Calculated properties

bare Si(100), with buckled dimers (p(2×2)), band of the antisymmetric N-C stretch of CH3 bonded to N (mixed with the skeletal bend at Si bonded to N and three Si; rock of CH3 bonded to N; one mode per cell) at the reacting site after the step SiMe3(NMe2) → SiMe3* + NMe2*, 1.2 nm² cell by DFT-PBEsol (remark: the product may have lower forms) => bond length averaged over the stretching bonds 1.445 Å
hydroxylated m-HfO2(-111) surface (OH coverage: 2.3 nm⁻² terminal, 2.3 nm⁻² bridging), band of the O-H stretch of hydrogen-bonded OH bonded to two Hf (2 modes per cell) at the reacting site before the step O-H* + HfCl4 → O-HfCl3* + HCl, 1.3 nm² cell by r²SCAN+rVV10 => bond length averaged over the stretching bonds 0.997 Å, k∥ (Cartesian, interatomic, along the bond) 34.0 eV/Å², d(H···O) 1.73 Å
β-Si3N4(0001) surface terminated with 6.0 NH2 and 6.0 NH per nm², band of the Mo-N stretch of N bonded to Mo and Si (mixed with the twist of NH2 bonded to two Si; Si-N stretch of N bonded to Mo and Si; one mode per cell) at the reacting site before the step N-MoF5* + NH3 → N-MoF4(NH2)* + HF (earlier: MoF6 binds at N-H and loses F as HF; one surface proton had also moved), 1.5 nm² cell by rev-vdW-DF2 => bond length averaged over the stretching bonds 1.783 Å
a-SiO2 (4.1 OH/nm²), band of the O-H stretch of hydrogen-bonded OH bonded to Si (the lower in wavenumber of 2 such; one mode per cell) at the reacting site before the step O-SiHCl2* + H2O → O-SiHCl(OH)* + HCl (earlier: SiHCl3 binds at O-H and loses Cl as HCl), 1.5 nm² cell by DFT-PBEsol (remark: one small patch, and a learned potential made the glass) => bond length averaged over the stretching bonds 1.002 Å
hydroxyl-terminated α-Al2O3(0001) (15.3 μ-OH/nm²), band of the antisymmetric Si-H stretch of SiH3 bonded to O (2 modes per cell) at the reacting site after the step O-H* + SiH3(NSi2H6) → O-SiH3* + disilazane, 1.4 nm² cell by DFT-PBEsol (remark: the product may have lower forms) => bond length averaged over the stretching bonds 1.504 Å
saturated AlN(10-10) with one Al–NH2 bond per topmost Al and one N–H bond per topmost N, band of the N-H stretch of hydrogen-bonded NH bonded to three Al (one mode per cell) at the reacting site after the step N-H* + HfCl4 → N-HfCl3* + HCl, 0.9 nm² cell by DFT-PBEsol (remark: the product may have lower forms) => bond length averaged over the stretching bonds 1.057 Å
fully passivated Ge(100)-2×1 with one OH on each dimer atom along one side of the row and one H on each along the other, band of the antisymmetric C-H stretch of CH3 bonded to C (6 modes per cell) at the reacting site after the step O-H* + Hf(NEtMe)4 → O-Hf(NEtMe)3* + HNEtMe, 1.3 nm² cell by rev-vdW-DF2 (remark: the product may have lower forms) => bond length averaged over the stretching bonds 1.102 Å
amorphous Si2N2O with 1.7 NH2, 3.4 OH and 3.4 NH per nm², band of the Si-O stretch of OH bonded to Si (mixed with the motion of the slab's own bonds; the higher in wavenumber of 2 such; 3 modes per cell), 1.2 nm² cell by DFT-PBEsol (remark: one small patch, and a learned potential made the glass) => bond length averaged over the stretching bonds 1.633 Å
clean Si0.5Ge0.5(001)-2×1, band of the antisymmetric Si-H stretch of SiH3 bonded to Si (one mode per cell) at the reacting site after the step SiH4(g) → SiH3* + H* (at the two atoms of one dimer (bare Si and bare Si)), 2.5 nm² cell by r²SCAN+rVV10 (remark: the product may have lower forms) => bond length averaged over the stretching bonds 1.485 Å, k∥ (Cartesian, interatomic, along the bond) 16.7 eV/Å²